Computed values

A Ga atom (bonded to 4 O; 3.88 Å from the defect) at an O vacancy (charge 0; the missing O was bonded to 2 Ga and 2 Zn; nearest metals Ga at 1.2 Å, Zn at 1.8 Å, Zn at 1.9 Å, Ga at 2.6 Å and Ga at 2.9 Å) in amorphous InGaZnO4 with a low mass density of 5.53 g cm⁻³ was studied in r2SCAN (remark: such values missed their lab check; a learned potential made the glass), where its ⁷¹Ga quadrupole coupling constant (C_Q) equals -7.5 MHz and its EFG asymmetry parameter η equals 0.64.